* wurtzite AlN, lithium incorporated on the aluminum sublattice (LiAl), charge +1, spin 3/2, about C3v symmetry, nucleus: N with 4 Al at 1.87 to 1.94 Å, 3.13 Å from the atom with the most spin: HSE06 a$_{iso}$(¹⁴N) 0.50 MHz, dipolar hyperfine coupling T of ¹⁴N (A∥ = A$_{iso}$ + 2T) 0.26 MHz, quadrupolar coupling constant C$_{Q}$ for nitrogen-14 0.29 MHz, EFG asymmetry parameter η 0.00, N↑ − N↓ in the atom's Voronoi cell 0.025 electrons, l = 0 projected spin population in the atom's PAW sphere 0.001 electrons
* BN [F-43m], C on B's site next to a vacancy of N, charge +1, spin 1/2, about C3v symmetry, nucleus: N with 4 B at 1.52 to 1.57 Å, 4.09 Å from the atom with the most spin, mean of 3 alike: HSE06 a$_{iso}$(¹⁴N) 3.55 MHz, dipolar hyperfine coupling T of ¹⁴N (A∥ = A$_{iso}$ + 2T) 0.93 MHz, quadrupolar coupling constant C$_{Q}$ for nitrogen-14 0.26 MHz, EFG asymmetry parameter η 0.65, N↑ − N↓ in the atom's Voronoi cell 0.015 electrons, l = 0 projected spin population in the atom's PAW sphere 0.001 electrons
* α-GaN, iron–sulfur defect pair (FeGa–SN), charge +1, spin 5/2, about C3v symmetry, nucleus: N with 4 Ga at 1.96 to 1.98 Å, 2.79 Å from the atom with the most spin: PBEsol on HSE06 geometries a$_{iso}$(¹⁴N) 2.05 MHz, dipolar hyperfine coupling T of ¹⁴N (A∥ = A$_{iso}$ + 2T) 0.41 MHz, quadrupolar coupling constant C$_{Q}$ for nitrogen-14 0.13 MHz, N↑ − N↓ in the atom's Voronoi cell 0.033 electrons
* β-Si3N4 [P63/m], interstitial Ir, charge +2, spin 1/2, about Ci symmetry, nucleus: N with 3 Si at 1.75 to 1.76 Å and 1 Ir at 2.53 Å, 2.53 Å from the atom with the most spin, mean of 2 alike: HSE06 a$_{iso}$(¹⁴N) 20.1 MHz, dipolar hyperfine coupling T of ¹⁴N (A∥ = A$_{iso}$ + 2T) 6.45 MHz, quadrupolar coupling constant C$_{Q}$ for nitrogen-14 -1.20 MHz, EFG asymmetry parameter η 0.30, N↑ − N↓ in the atom's Voronoi cell 0.118 electrons, l = 0 projected spin population in the atom's PAW sphere 0.008 electrons